Task: estimate the LDA on r²SCAN+rVV10 geometries result for a shorted capacitor of polar (Pca21) HfO2 (001) between Mo(110) electrodes (8 cation planes thick, bcc Mo strained to fit the film, abrupt single-domain model, polarization counted from cubic fluorite, polarized from bottom to top, with one O moved from the film's outermost layer into the electrode at the bottom interface, one per 79 Å², neutral cell) (remark: the same calculation in r2SCAN+rVV10 missed its lab check).
Answer: reaction energy for oxygen transfer from the film into the electrode 2.58 eV

Task: estimate the RPBE on r²SCAN+rVV10 geometries result for a shorted capacitor of polar (Pca21) Hf0.5Zr0.5O2 (001) between Ta-ended TaC(111) electrodes (8 cation planes thick, ordered alloy, rock-salt TaC strained to fit the film, abrupt single-domain model, polarization counted from cubic fluorite, polarized from bottom to top, with one O moved from the film's outermost layer into the electrode at the bottom interface, one per 79 Å², neutral cell) (remark: the same calculation in r2SCAN+rVV10 missed its lab check).
Answer: reaction energy for oxygen transfer from the film into the electrode 6.94 eV